- reduced-density amorphous InGaZnO₄ (ρ = 4.75 g cm⁻³), O atom (neighbours Ga at 1.85 Å (which has 4 O), Ga at 1.85 Å (4 O), Zn at 2.01 Å (3 O); 2.92 Å from the defect) at interstitial H (charge -1; as H on metal; nearest metals Zn at 1.7 Å, In at 2.2 Å, In at 2.2 Å, Ga at 2.9 Å and In at 3.3 Å): DFT-r2SCAN (remark: not checked against measurements; a learned potential made the glass; usually not the lowest form at this charge; includes a lasting rearrangement of the glass; without the cell's charged background, about 0.2 eV higher per unit of positive charge; with the core hole its sign may differ) initial-state O 1s core-level binding energy shift relative to the O average in the defect-free film -0.27 eV, initial-state ΔBE(O 1s) vs. the same atom without the defect -0.40 eV